DFT results

## Co1 Ni1 Pt1 Si3 (Pmm2, #25), uniaxial strain ε = -1.2% along [100]
GGA-PBEsol results
V/N: 13 A^3/atom

## Pb7 S1 Se5 Te1 (R3m, #160)
GGA-PBEsol results
V/N: 29 A^3/atom